Calculated properties

formula; space group; functional; result
orthorhombic Ga1 Si3 Ti2; No. 38; r2SCAN; "mean net atomic charge of Ti from Bader analysis 1.26 e; mean net atomic charge of Ga from Bader analysis -0.20 e; mean net atomic charge of Si from Bader analysis -0.77 e"
monoclinic Bi2 Br8 Mn1; No. 12; r2SCAN+U+rVV10; "electron effective mass m_e* along the b direction 0.43 m₀; effective electron mass at 8° to the a direction 0.68 m₀; effective mass of electrons at an angle of 8° to the normal of the ab plane 1.5 m₀"
triclinic C8H9BF5NS; No. 2; r2SCAN+rVV10; "principal component of the electric field gradient at the boron site -1.90 ×10²¹ V/m²; asymmetry parameter η of the B EFG tensor 0.66; size of the B NMR quadrupolar coupling C_Q 1.86 MHz; highest nuclear quadrupole resonance frequency of boron 0.995 MHz; principal component of the electric field gradient at the nitrogen site -4.16 ×10²¹ V/m²; asymmetry parameter η of the N EFG tensor 0.35"
tetragonal Sr4 Y1 Zn5; No. 123; r2SCAN; "L* value 79; CIELAB a* 1; CIE b* -1; CIELAB chroma C* 1"